| Crystal | System | Functional | Remark | VBM depth below vacuum [eV] |
|---|---|---|---|---|
| tin bismuth telluride SnBi2Te4 | atomically thin sheet | r2SCAN | - | 5.3 |
| iridium tribromide | atomically thin sheet | PBE | - | 5.7 |
| Ge2SSe | atomically thin sheet, +2% in-plane biaxial strain | optB88-vdW | - | 5.2 |
| Sn2SSe | sheet, on the lattice of Ge2SSe | r2SCAN | - | 4.4 |
| indium(II) selenide | atomically thin sheet, +1.2% in-plane uniaxial strain perpendicular to the shortest lattice vector | PBE | - | 5.9 |
| Bi2Sb2Te3Se3 | atomically thin sheet, -0.8% in-plane biaxial strain | HSE06@PBE | - | 5.4 |
| PtS2 | sheet | PBEsol | - | 6.4 |
| Ga3TeSeS | atomically thin sheet | PBEsol | - | 5.5 |
| WSeTe | atomically thin sheet, -1.2% in-plane biaxial strain | PBEsol | - | 4.8 |
| As4Se4BrClI2 | atomically thin sheet, uniaxial strain εxx = +1.5%, x ∥ shortest lattice vector | HSEsol | - | 5.9 |
| Mo2S3Se | atomically thin sheet, +1% in-plane biaxial strain | vdW-DF-cx | doubtful | 6.1 |
| PtPdSe2S2 | sheet, +1% uniaxial strain along a shortest lattice vector | r2SCAN | doubtful | 5.9 |